Task: estimate the r2SCAN result for an excess boron atom in a-TaN (one supercell, lowest-energy site, neighbors Ta 2.20, Ta 2.28, Ta 2.28, Ta 2.32, Ta 2.36, Ta 2.41 Å) (remark: a most stable site has a host atom moved to another place, and a lower one may have been missed; a learned potential made the glass).
Answer: Bader charge of B -1.68 e, rough partial volume of B 6.2 Å³ and largest displacement of a host atom (one of N) 3.16 Å